monoclinic Pt2AgAu (C2/m) | r2SCAN | g(E_F) 0.44 per eV per atom
monoclinic La3Pd2Sn4 (C2/m) | r2SCAN | g(E_F) 0.52 per eV per atom
Hf2Ge (I4/mcm) | r2SCAN | g(E_F) 0.37 per eV per atom
hexagonal HfRuGa (P-62m) | r2SCAN | g(E_F) 0.68 per eV per atom
Hf3Cu (Pm-3n) | r2SCAN | g(E_F) 1.02 per eV per atom
orthorhombic MgRhIr2 (Imm2) | r2SCAN | g(E_F) 0.47 per eV per atom
cubic Sr2HfRuO6 (Fm-3m) | r2SCAN | g(E_F) 0.25 per eV per atom
monoclinic La7Ir4Pd (Cm) | r2SCAN | g(E_F) 0.63 per eV per atom
tetragonal TlTe (I4/mcm) | r²SCAN+rVV10 | g(E_F) 0.29 per eV per atom
tetragonal HfNiPd (I4mm) | r2SCAN | g(E_F) 0.68 per eV per atom
tetragonal BaZnBi2 (I4/mmm) | r²SCAN+rVV10 | g(E_F) 0.14 per eV per atom
BiPtTeO6 (P-31c) | r2SCAN | g(E_F) 0.20 per eV per atom
dhcp Gd | r2SCAN | g(E_F) 0.64 per eV per atom
orthorhombic SrMnTa2N4 (Cmcm) | r2SCAN | g(E_F) 0.057 per eV per atom
monoclinic Ti3CO (C2/c) | r2SCAN | g(E_F) 0.59 per eV per atom
monoclinic Ba5Rh2 (C2/c) | r2SCAN | g(E_F) 0.68 per eV per atom